{"formula": "Au₂InSn", "sg": "I-4m2", "xc": "TM", "enthalpy of formation [eV per atom]": -0.06}
{"formula": "GdTaSbO", "sg": "P4/nmm", "xc": "r2SCAN meta-GGA", "enthalpy of formation [eV per atom]": -1.79}
{"formula": "Ag₅Cu", "sg": "P-3m1", "xc": "PET-MAD-S 1.6 (machine-learned potential)", "enthalpy of formation [eV per atom]": 0.06}
{"formula": "NbRu₂Ti", "sg": "Fm-3m", "xc": "r2SCAN meta-GGA", "enthalpy of formation [eV per atom]": -0.54}
{"formula": "Bi₂CuO₆V", "sg": "C2/m", "xc": "GGA-PBEsol", "enthalpy of formation [eV per atom]": -1.44}
{"formula": "BaMnN₃", "sg": "Cmcm", "xc": "r2SCAN meta-GGA", "enthalpy of formation [eV per atom]": -0.62}
{"formula": "CCaGe", "sg": "P4/nmm", "xc": "SCAN", "enthalpy of formation [eV per atom]": 0.08}
{"formula": "MgBeZn2S4", "sg": "P3m1", "xc": "r²SCAN+D3(BJ)", "enthalpy of formation [eV per atom]": -1.21}
{"formula": "BeSe₂Zn", "sg": "P-4m2", "xc": "r²SCAN+D4", "enthalpy of formation [eV per atom]": -0.87}
{"formula": "Sc₂TiZn₆", "sg": "P6/mmm", "xc": "HSE06 hybrid DFT", "remark": "doubtful: it includes the strain energy of another functional's geometry", "enthalpy of formation [eV per atom]": -0.30}
{"formula": "V2NbMoC3", "sg": "R3m", "xc": "r²SCAN+D3(BJ)+SOC", "enthalpy of formation [eV per atom]": -0.42}
{"formula": "BrHSnTe", "sg": "R3m", "xc": "rVV10", "enthalpy of formation [eV per atom]": -0.07}
{"formula": "InTaV", "sg": "Imma", "xc": "MACE-MPA-0 (machine-learned potential)", "enthalpy of formation [eV per atom]": 0.25}
{"formula": "Lu₄N₃", "sg": "I4/mmm", "xc": "r2SCAN meta-GGA", "enthalpy of formation [eV per atom]": -1.70}
{"formula": "NbRb₂S₆Ta", "sg": "Imm2", "xc": "TM", "enthalpy of formation [eV per atom]": -1.10}
{"formula": "Al₄ScTi", "sg": "F-43m", "xc": "LAK", "enthalpy of formation [eV per atom]": -0.46}
{"formula": "AlSnO3", "sg": "P-31m", "xc": "MS-PBEl", "enthalpy of formation [eV per atom]": -2.14}
{"formula": "NNbV₂", "sg": "C2/m", "xc": "PET-OMat-S (machine-learned potential)", "enthalpy of formation [eV per atom]": -0.73}
{"formula": "PdZnZr₄", "sg": "Cmmm", "xc": "HSE06 hybrid DFT", "enthalpy of formation [eV per atom]": -0.39}
{"formula": "Cl₄CuLi₃", "sg": "I-42m", "xc": "GGA-PBEsol", "enthalpy of formation [eV per atom]": -1.51}
{"formula": "Na2TaBiO6", "sg": "Fm-3m", "xc": "DFT-LDA", "remark": "doubtful: it includes the strain energy of another functional's geometry", "enthalpy of formation [eV per atom]": -2.11}
{"formula": "Cl₄PbSn", "sg": "P-1", "xc": "DFT-LDA", "remark": "doubtful: it includes the strain energy of another functional's geometry", "enthalpy of formation [eV per atom]": -1.21}
{"formula": "CGe₇", "sg": "Pm", "xc": "optB88-vdW", "enthalpy of formation [eV per atom]": 0.30}
{"formula": "In2Se2BrI", "sg": "Cm", "xc": "DFT-LDA", "remark": "doubtful: it relaxed to a cell whose proportions differ from the given one's by over 8%", "enthalpy of formation [eV per atom]": -0.73}
{"formula": "Cl₄InNa₂Tl", "sg": "P2/m", "xc": "MACE-MPA-0 (machine-learned potential)", "enthalpy of formation [eV per atom]": -1.45}
{"formula": "O₃Sr₄", "sg": "P-43m", "xc": "HSE06 hybrid DFT", "enthalpy of formation [eV per atom]": -2.18}
{"formula": "CdMgS₄Zn₂", "sg": "R3m", "xc": "r2SCAN meta-GGA", "enthalpy of formation [eV per atom]": -1.10}
{"formula": "Ca₂NbO₆Sc", "sg": "Fm-3m", "xc": "HSE06 hybrid DFT", "enthalpy of formation [eV per atom]": -3.17}
{"formula": "GaO₃PSr₃", "sg": "P6₃/mmc", "xc": "r2SCAN meta-GGA", "enthalpy of formation [eV per atom]": -2.11}
{"formula": "AuCuHgSiS4", "sg": "I-4", "xc": "DFT-LDA", "enthalpy of formation [eV per atom]": -0.41}
{"formula": "BeCd₅S₄Se₂", "sg": "Cm", "xc": "GGA-PBEsol", "enthalpy of formation [eV per atom]": -0.62}
{"formula": "Ge₄IrNi₂", "sg": "R-3m", "xc": "GGA-PBEsol", "enthalpy of formation [eV per atom]": -0.28}